DFT results

Within r2SCAN, lead titanate (space group No. 148) is found to have a hole effective mass in the ab plane of 0.57 m₀ and a c-axis hole mass m_h,c of 0.78 m₀. Within r2SCAN, TbTiGe (space group P4/nmm) is found to have an elastic modulus c11 of 147 GPa, an elastic modulus c12 of 83.8 GPa, an elastic modulus c13 of 46.3 GPa, an elastic modulus c33 of 176 GPa, an elastic modulus c44 of 57.6 GPa and an elastic modulus c66 of 95.5 GPa. zinc tetraphosphide (space group No. 14) was studied in HSE06, where its calculated bandgap energy equals 0.7 eV. RbCr₃O₅ (space group No. 12) was studied in r2SCAN+U, where its electron density-of-states effective mass equals 5.6 m₀, its effective density of states in the conduction band at 300 K equals 3.3e+20 cm^-3, its gap to the next-higher conduction band in the same spin channel equals 0.13 eV, its energy separation to the opposite-spin conduction band minimum equals 0.39 eV, its effective mass of a hole (m*_h) equals 5.8 m₀ and its hole DOS mass m_dh equals 3.7 m₀. CaZnGe (space group No. 194) was studied in r2SCAN, where its resistivity × MFP, worst axis equals 147 ×10⁻¹⁶ Ω m². Within r2SCAN, CaIr6Ge3Si (space group P-6m2) is found to have an ε_1 at 633 nm of 2.3 and a dielectric loss factor ε″ at 633 nm wavelength of 20. Ca16Mg12Ga (space group Cm) was studied in r2SCAN, where its heat of formation equals -0.1 eV per atom. NaIn(BF4)2 (space group P-3) was studied in r2SCAN, where its mean atoms-in-molecules (AIM) basin volume for Na equals 8.2 Å3, its mean atoms-in-molecules (AIM) basin volume for In equals 28.8 Å3, its mean atoms-in-molecules (AIM) basin volume for B equals 1.0 Å3 and its mean atoms-in-molecules (AIM) basin volume for F equals 16.3 Å3. Within r2SCAN, CaMg₄Ge₃ (space group No. 123) is found to have a density of states at the Fermi level of 0.17 per eV per atom. ScRh₂Ga (space group No. 123) was studied in r2SCAN, where its resistivity × MFP, worst axis equals 46.7 ×10⁻¹⁶ Ω m². Within r2SCAN, ZnAl₂Se₂S₂ (space group No. 6) is found to have a pressure derivative of the band gap of 124 meV/GPa, a calculated bandgap volume deformation potential α_V of -5.35 eV, a calculated logarithmic volume derivative of the minimum direct bandgap of -5.31 eV and a bulk modulus of elasticity of 43.3 GPa. Y₄Sb₂Te (space group No. 122) was studied in r2SCAN+rVV10, where its calculated band gap in the presence of spin-orbit coupling equals 0.00 eV. Ni₄PtCu₄ (space group No. 139) was studied in r2SCAN, where its Cu NQCC (absolute value) equals 3.26 MHz and its max. NQR freq. (Cu) equals 1.77 MHz. Within r2SCAN+rVV10, C₁₆H₂₀NiO₁₀ (space group No. 2) is found to have a J_s of 0.059 T. Hf₄Bi₂SbAs (space group No. 164) was studied in r2SCAN, where its reflectance trough wavelength equals 520 nm and its dip reflectivity R_dip equals 43 %. Within r2SCAN, Pd₆Ga₂Sb (space group No. 189) is found to have a volume per atom of 16 Å^3/atom.